{"formula": "clean Si(001)-(2×1) surface, ε_xx = ε_yy = +3.0%", "case": "reaction In (adatom) + Si (top layer) → In (top layer) + Si (adatom) (an adatom's exchange into the top layer), 2.51 nm² cell", "xc": "r2SCAN+rVV10", "remark": "not checked against measurements; a bare dimer is flat rather than buckled in some state; a structure isn't fully relaxed; its electronic state is in doubt; on this stretched face a flat dimer may be lower", "activation energy [eV]": 1.61, "reverse barrier [eV]": 0.96}
{"formula": "hydrolytic Zr–N bond cleavage with H3O⁺ in acidic aqueous solution (oxidised zirconium nitride surface modelled as a ZrF3-NHZr(OH)3 cluster)", "case": "3 further explicit waters, etchant at 1 mol/L, hydrolysis", "xc": "r2SCAN-D4/SMD//B3LYP-D4", "remark": "this method missed its lab check; the change with temperature is unreliable; the metal has fewer neighbors than in many solids, so may react far more easily than its film; the metal may hold too few waters; ωB97M-V's barriers on metals are below measured ones; forms with a further bridge, which can be much lower, were left out", "log₁₀(k_TST/s⁻¹) per bond (80 °C, [etchant] = 1 M)": 4.0, "log₁₀(k_TST/s⁻¹) per bond (160 °C, [etchant] = 1 M)": 5.7}
{"formula": "Co(Me-amd)2 adsorbed on Co(0001)", "case": "Me-amd: N,N'-dimethylacetamidinate", "xc": "detailed balance with unit sticking on optB88-vdW//rev-vdW-DF2", "remark": "the same calculation in rev-vdW-DF2 missed its lab check on binding energies", "log₁₀ of the desorption rate coefficient in s⁻¹ at 400 °C": -0.5}
{"formula": "sphalerite-type GaN with Sr and Ti occupying 4.17% and 4.17% of the cation sublattice, respectively", "case": "stress-free, one quasi-random Ga44Sr2Ti2N48 cell", "xc": "r2SCAN+rVV10", "remark": "the same calculation in HSE06 missed its lab check", "calculated bandgap energy (counting any defect levels) [eV]": 1.51}
{"formula": "HfS2 under PtSSe (S-Pt-Se from the bottom), AbC AcB-stacked bilayer", "case": "sites lettered from the bottom, anions in capitals, strained to a common lattice", "xc": "optB86b-vdW", "remark": "not checked against measurements", "potential step (top vacuum minus bottom vacuum) [mV]": 640.4, "interlayer shear frequency ω_S in the rigid-layer model [1/cm]": 15.2, "wavenumber of the rigid-layer breathing mode [1/cm]": 30.5}
{"formula": "excess Mg atom in non-crystalline Ta39Al14N47", "case": "relaxed from the largest voids, mean over sites", "xc": "RPBE on r2SCAN geometries", "remark": "not checked against measurements; a learned potential made the glass", "solution energy referenced to bulk Mg [eV]": 0.92}
{"formula": "amorphous ZrO2 on an amorphous Al2O3 substrate", "case": "Zr atom (bonded to 6 O at 2.05 to 2.60 Å; 2.1 Å from the defect's centre; 1.6 Å into the amorphous ZrO2 from the interface) at an O vacancy (charge 0; 1.8 Å into the amorphous ZrO2 from the interface) in a stack", "xc": "PBEsol ΔSCF on HSE06 geometries", "remark": "atoms' shifts narrowly missed their lab check; one small model of the interface", "Zr 3d core-level shift relative to the same atom in the defect-free structure [eV]": -1.08, "initial-state Zr 3d binding energy shift relative to the same atom in the defect-free structure [eV]": -0.27, "final-state contribution to the Zr 3d core-level shift relative to the same atom without the defect [eV]": -0.81}
{"formula": "rhombohedral bismuth(III) telluride", "sg": "R-3m", "case": "Bi-site K", "xc": "HSE06", "remark": "spin-orbit coupling matters here, and is left out; this method missed its lab check", "E(0/2−) - E_VBM [eV]": 0.11, "E_CBM - E(0/2−) [eV]": 0.75}
{"formula": "an O vacancy with added 2 F near the interface of SiO2 on Si0.75Ge0.25(110) strained to Si", "case": "0.3 Å into the amorphous SiO2 from interface 1", "xc": "r2SCAN", "remark": "one site in one model; not checked against measurements", "total detachment energy of 2 F to free atoms at unchanged charge state 0 [eV]": 10.10, "binding energy vs. 2 free F atoms (bound if > 0), Fermi energy at the valence-band maximum of Si0.75Ge0.25 [eV]": 10.10, "binding energy of 2 F atoms with respect to free atoms, positive for bound, Fermi level at the middle of the Si0.75Ge0.25 band gap [eV]": 10.10, "binding energy relative to 2 free F atoms (positive if bound), Fermi level at the CBM of Si0.75Ge0.25 [eV]": 10.10}
{"formula": "Al3Ru2", "sg": "I4/mmm", "case": "V_Al–Ar complex, the lowest of the inequivalent Al sites, Ar next to 5 Ru and 9 Al", "xc": "RPBE on rescaled r2SCAN geometries", "remark": "not checked against measurements; the small cell strains the interstitial, raising its energy", "binding energy of interstitial argon to the vacancy excluding ZPE (positive for attraction) [eV]": 5.21, "Ar–vacancy binding energy (relative to interstitial Ar, positive for attraction, with r2SCAN ZPE correction) [eV]": 5.23}
{"formula": "rhombohedral yttrium oxide fluoride", "sg": "R-3m", "case": "Y-site P", "xc": "r2SCAN with HSE06 band edges", "remark": "the host's gap may be too narrow", "E(0/2−) - E_VBM [eV]": 5.04, "E_CBM - E(0/2−) [eV]": 1.60}
{"formula": "Ti72Si18O10 (amorphous)", "case": "melt-quenched", "xc": "PBEsol", "remark": "a learned potential made the glass", "electronic density of states at the Fermi energy [states/(eV atom)]": 0.96}
{"formula": "an extra Rh atom in organosilicate glass (SiCOH) with one methyl group to three Si", "case": "Fermi level at mid-gap", "xc": "DD-PBE0 on r2SCAN geometries", "remark": "not checked against measurements; the glass is a bond-switching model", "equilibrium charge state [e]": 1}
{"formula": "Ti(NMe2)4 adsorbed on hydroxylated β-Ga2O3(010), with 5.8 terminal OH and 5.8 bridging OH per nm²", "case": "coverage 0.73 per nm², intact", "xc": "r2SCAN+rVV10", "remark": "partly dissociated, with a bond stretched by over 18%; at best metastable, as a reacted form is lower in r2SCAN+rVV10", "length of the shortest adsorbate-to-surface Ti-O bond [angstrom]": 2.10, "length of the shortest adsorbate-to-surface N-Ga bond [angstrom]": 2.04, "largest change in d(Ti–N) from the free to the adsorbed molecule [angstrom]": 0.415, "largest change in d(C–N) from the free to the adsorbed molecule [angstrom]": 0.023, "largest change in d(C–H) from the free to the adsorbed molecule [angstrom]": -0.011}
{"formula": "monoclinic hafnium dioxide", "sg": "P21/c", "case": "O-site Te, charge -1, spin 1/2, on the O site with 3 Hf at a mean 2.08 Å, about C1 symmetry", "xc": "r2SCAN on HSE06 geometries", "N↑ − N↓ summed over all Hf atoms [electrons]": 0.68, "N↑ − N↓ summed over all O atoms [electrons]": 0.31, "N↑ − N↓ summed over all Te atoms [electrons]": 0.01}
{"formula": "HfC (hafnium monocarbide)", "sg": "Fm-3m", "case": "decohesion between adjacent (111) planes, cut between atomic planes 1.34 Å apart, with Hf outermost on one side and C on the other", "xc": "r2SCAN", "remark": "r2SCAN probably overstates the clean faces' magnetism", "normal traction T_n at rigid opening δ = 0.15 Å [GPa]": 31.8, "normal traction T_n at rigid opening δ = 0.3 Å [GPa]": 53.9, "normal traction T_n at rigid opening δ = 0.45 Å [GPa]": 67.4, "normal traction T_n at rigid opening δ = 0.6 Å [GPa]": 73.4, "normal traction T_n at rigid opening δ = 0.68 Å [GPa]": 74.4, "normal traction T_n at rigid opening δ = 0.8 Å [GPa]": 72.8}
{"formula": "Pd_Si in C54-TiSi2(131) (Si/Ti termination, site depth 2.8 Å)", "case": "axes a < b < c", "xc": "RPBE on rescaled rev-vdW-DF2 geometries", "remark": "the same calculation in rev-vdW-DF2 missed its lab check on pure metals", "Pd_Si defect formation energy with chemical potentials from solid Pd and solid Si [eV]": 0.68, "E_seg (vs. equivalent site 4.6 Å deep, negative when this site is preferred) [eV]": -0.43}
{"formula": "Ta4N5", "sg": "I4/m", "case": "Ta-site Mn", "xc": "r2SCAN", "net Bader charge of manganese [e]": 1.30, "Mn site moment, m(Mn) [μ_B]": 3.82, "relaxation volume [Å³]": 0.2, "shortest manganese-nitrogen distance [angstrom]": 2.02}
{"formula": "Ni3Si (trinickel silicide)", "sg": "Pm-3m", "case": "Si-site Sc", "xc": "optB86b-vdW on r2SCAN geometries", "remark": "not checked against measurements", "solution energy of Sc relative to bulk Sc and bulk Si [eV]": 0.41}
{"formula": "reaction of In(OH)2(H2O)–OIn(OH)2(H2O) (model compound for In2O3) with HF and the H3O⁺ ion that cleaves the In–O linkage in water", "case": "3 further explicit waters, etchant at 1 mol/L, its parts already together, a path on which the metal first binds the new group", "xc": "ωB97M-V/SMD//B3LYP-D4", "remark": "this method missed its lab check; includes the metal's uptake of water; the metal may hold too few waters; forms with a further bridge, which can be much lower, were left out", "Gibbs free energy of the first transition state (In-F bond formation) relative to the separated reactants at 25 °C [kJ/mol]": -111.3, "TS2 free energy vs. free reactants (2 H transfers, 25 °C) [kJ/mol]": -102.8, "second-intermediate free energy referenced to the free reactants (bond not yet broken, entering group other than water bonded to the metal, 25 °C) [kJ/mol]": -110.3, "relative Gibbs energy of TS3 (In-O scission, 25 °C, separated reactants = 0) [kJ/mol]": -107.8, "Gibbs free energy of the product complex relative to the separated reactants at 25 °C [kJ/mol]": -127.0}
{"formula": "zinc-blende SiGe", "sg": "F-43m", "case": "Re on Si's site, an ordered alloy, charge +1, spin 1, about Td symmetry", "xc": "DD-PBE0 on HSE06 geometries", "N↑ − N↓ summed over all Ge atoms [electrons]": 0.05, "N↑ − N↓ summed over all Re atoms [electrons]": 1.66, "N↑ − N↓ summed over all Si atoms [electrons]": 0.30}
{"formula": "sapphire (aluminium oxide)", "case": "Al-site Na, charge +1, spin 3/2, about C3 symmetry, nucleus: Al with 6 O at 1.85 to 1.97 Å, 2.92 Å from the atom with the most spin, mean of 3 alike", "xc": "PBEsol on HSE06 geometries", "remark": "the ground state is unsure; the isotropic part lacks core polarization", "isotropic hyperfine parameter a for ²⁷Al [MHz]": -2.35, "b(²⁷Al) = (A_∥ − A_iso)/2 [MHz]": 0.22}
{"formula": "cubic indium(III) phosphide", "sg": "F-43m", "case": "In vacancy paired with P-site O, charge -1, spin 1/2, about Cs symmetry, nucleus: In with 4 P at 2.53 to 2.60 Å, 6.36 Å from the atom with the most spin, mean of 2 alike", "xc": "DD-PBE0 on HSE06 geometries", "∫(ρ↑ − ρ↓) dV over the atom's Voronoi cell [electrons]": 0.008}
{"formula": "arsenic vacancy near the Al2O3/In0.5Ga0.5As(110) interface", "case": "3.1 Å into the In0.5Ga0.5As from interface 1, the upper (110) face of In0.5Ga0.5As against Al2O3, at a site bonded to 2 Ga + 2 In", "xc": "HSE06", "remark": "one site in one model", "total spin magnetic moment (q = -1) [μ_B]": 0.00, "shortest distance between neighbouring atoms across the vacancy, Ga-In, charge state -1 [angstrom]": 2.80}
{"formula": "Se-doped 3C-SiC (F-43m, 7.6×10²⁰ cm⁻³, 1.56% of C sites substituted)", "case": "periodic array of neutral dopants, at the undoped r2SCAN lattice, no spin-orbit coupling", "xc": "LAK on r2SCAN geometries", "remark": "the same calculation in HSE06 missed its lab check; the Fermi level is uncertain", "E_F relative to the VB edge [eV]": 2.491}
{"formula": "adsorbate-free CoSi2(111) cut to expose an intact Si-Co-Si sandwich layer", "case": "O atom (bonded to C and Ti) of intact adsorbed Ti(OMe)4, coverage 0.91 per nm²", "xc": "r2SCAN on r2SCAN+rVV10 geometries", "atoms-in-molecules (AIM) charge on O in the ground state [e]": -1.15}
{"formula": "bare (10-10) surface of AlN", "case": "ordered monolayer of the sulfonic acid C6H6O3S (R-SO3H → RSO3* + H*, R = phenyl, H* on a surface anion), 4.32 molecules per nm², 2 per cell", "xc": "optB88-vdW on rev-vdW-DF2 geometries", "remark": "not checked against measurements", "ΔE_rxn per molecule (vs uncoated surface + gas, negative if favourable) [eV]": -4.90}
{"formula": "bulk diffusion of C in Rh", "xc": "RPBE+D4", "remark": "the same calculation in r2SCAN missed its lab check", "Arrhenius activation energy for diffusion, including any point-defect formation term [eV]": 1.83}
{"formula": "N/H anion-codoped Pca21 HfO2, N on 3.12% and H on 3.12% of the anion sublattice", "case": "stress-free, Hf32O60N2H2 cell, single domain, axis 1 the long one and 3 along the polarization as counted from fluorite", "xc": "r2SCAN+rVV10", "remark": "not checked against measurements", "piezoelectric modulus d33 [pm/V]": -1.3, "piezoelectric modulus d31 [pm/V]": -2.4, "piezoelectric modulus d32 [pm/V]": -2.0, "piezoelectric modulus d15 [pm/V]": -2.4, "piezoelectric modulus d24 [pm/V]": 6.0, "thin-film piezoelectric coefficient d33,f along c, substrate-clamped [pm/V]": -2.60}
{"formula": "decomposition of CH2CHCH* to CH2CCH* + H* over Al/Rh-terminated RhAl(110) in the presence of coadsorbed Al(CH3) (5.9 nm⁻²)", "case": "1.01 nm² cell", "xc": "harmonic transition-state theory on r2SCAN+rVV10//rev-vdW-DF2", "remark": "the same calculation in rev-vdW-DF2 missed its lab check on clean surfaces' barriers; an adsorbed state may be short-lived; the barrier may be far too high, as the path may not begin at the reactant's lowest pose; the layer rearranges into a higher form than its reference, and a lower one may exist; only an estimate, as no saddle converged", "300 °C reverse rate constant per site at unit coverages, log10(k/s⁻¹)": 4.6}
{"formula": "O interstitial near the amorphous Al2O3/amorphous SiO2 interface", "case": "2.0 Å into the amorphous Al2O3 from interface 1, bonded to 3 Al at charge +2, bonded to 4 Al at charge -2", "xc": "r2SCAN", "remark": "one site in one model; a metastable level in HSE06; the glass itself may hold the carrier; includes a wider rearrangement of the stack; not converged with the cell's size; an unsure charge correction; the same calculation in HSE06 missed its lab check", "thermodynamic transition level ε(-1/-2) relative to the valence band maximum of amorphous Al2O3 [eV]": 0.04}
{"formula": "α-PbO2-type TiO2 with 1 In for Ti and 1 Sb for Ti in 16 formula units", "case": "lowest arrangement found, stress-free, space group P1", "xc": "r2SCAN+rVV10", "remark": "not checked against measurements; the α-PbO2-type cell's phonons weren't tested", "⟨Ti–X⟩ bond length [angstrom]": 1.942, "effective coordination number (ECoN) of Ti": 5.5, "⟨Sb–X⟩ bond length [angstrom]": 1.976, "effective coordination number (ECoN) of Sb": 6, "⟨In–X⟩ bond length [angstrom]": 2.117, "effective coordination number (ECoN) of In": 5.8}